Computed values

C_i near SiO2 on polar-face 4H-SiC (model 3), 0.9 Å into the amorphous SiO2 from interface 1, the Si face, (0001), of 4H-SiC against SiO2, bonded to 1 C + 1 H at charge +2, bonded to 1 C + 1 H + 1 Si at charge -2
functional: DFT-r2SCAN
remark: one site in one model; shallow levels aren't counted; the defect moves or rebonds away from this site
stable charge state at the VBM of 4H-SiC: 1 e
thermodynamically stable charge state with the Fermi level at the 4H-SiC CBM: 0.00 e